Calculated properties

formula	symmetry	theory	remark	ΔE_f [eV atom⁻¹]
SnPtS2Te2	Imm2	DFT-PBEsol	-	-0.29
Pd3Zn2Al2	R-3m	optB86b-vdW	doubtful: it includes the strain energy of another functional's geometry	-0.62
Sc2BiSbS4	C2	DFT-r2SCAN	-	-1.40
In2Ga2B4AsP7	P1	DFT-r2SCAN	doubtful: it includes the strain energy of another functional's geometry	-0.20